Ni4AuCuSn2 (space group R-3m) by r2SCAN → formation energy -0.07 eV per atom
Na3AsS4 (space group P-42_1c, No. 114) by PET-OMat-S+D3(BJ) (machine-learned potential) → volume 20.9 Å³ per atom